Computed values

GaCoZr4 [#124] was studied in PET-OMat-S (machine-learned potential) (remark: without LO-TO splitting), where its highest Γ-point phonon frequency equals 212 cm^-1.
Within PBEsol, Mn3TaHf2 [#166] (remark: without LO-TO splitting) is found to have a highest Γ-point phonon frequency of 323 cm^-1.
CdHgTeSe [#123] was studied in PET-OMat-S (machine-learned potential) (remark: without LO-TO splitting), where its highest Γ-point phonon frequency equals 124 cm^-1.
Bi2SO6 [Cmce] was studied in MACE-MPA-0 (machine-learned potential) (remark: without LO-TO splitting), where its highest Γ-point phonon frequency equals 967 cm^-1.
Au3Cu3Co2 [#10] was studied in EAM (force field) (remark: without LO-TO splitting), where its highest Γ-point phonon frequency equals 234 cm^-1.
Within SevenNet-l3i5 (machine-learned potential), SnIn2Zr5 [#139] (remark: without LO-TO splitting) is found to have a highest Γ-point phonon frequency of 168 cm^-1.
Within PET-OMat-S (machine-learned potential), Cr3Te4 [#148] (remark: without LO-TO splitting) is found to have a highest Γ-point phonon frequency of 293 cm^-1.
PbAl2Co2 [#164] was studied in PET-OMat-S (machine-learned potential) (remark: without LO-TO splitting), where its highest Γ-point phonon frequency equals 344 cm^-1.
Within PBEsol, Fe8Co4GaGe3 [P-43m] (remark: without LO-TO splitting) is found to have a highest Γ-point phonon frequency of 307 cm^-1.
InMn2Ta [#123] was studied in PET-OMat-S (machine-learned potential) (remark: without LO-TO splitting), where its highest Γ-point phonon frequency equals 204 cm^-1.
Within MACE-MPA-0 (machine-learned potential), Cu2AgRu3 [#156] (remark: without LO-TO splitting) is found to have a highest Γ-point phonon frequency of 234 cm^-1.
Within PET-OMAD-S+D3(BJ) (machine-learned potential), C8H10ClN3O [P-1] (at 1.5 GPa) (remark: doubtful: it relaxed to a cell whose proportions differ from the given one's by over 8%; without LO-TO splitting) is found to have a highest Γ-point phonon frequency of 3346 cm^-1.
Hg2PdCs2Cl8 [#12] was studied in PBEsol (remark: without LO-TO splitting), where its highest Γ-point phonon frequency equals 338 cm^-1.
InAgSeTe [#160] was studied in MACE-MPA-0 (machine-learned potential) (remark: without LO-TO splitting), where its highest Γ-point phonon frequency equals 169 cm^-1.
Within MACE-MPA-0 (machine-learned potential), RhCo7 [#44] (remark: without LO-TO splitting) is found to have a highest Γ-point phonon frequency of 270 cm^-1.
Ga7P5Sb2 [R3m] was studied in SevenNet-l3i5 (machine-learned potential) (remark: without LO-TO splitting), where its highest Γ-point phonon frequency equals 338 cm^-1.